bare cubic TaN(100), distorted, surface Ta atom (bonded to 5 N, and to Cl of the adsorbate; 0.7 Å below the adsorbate-free surface's top heavy atom; one of 2 alike) beside intact adsorbed TaCl5, coverage 0.65 per nm² by r2SCAN+rVV10 (remark: the thin slab distorts; the surface is metastable, as it has a lower form) → shortest Ta–N bond 2.15 Å, distance from Ta to its farthest bonded N neighbor 2.30 Å, Ta–Cl bond length to the adsorbate 2.48 Å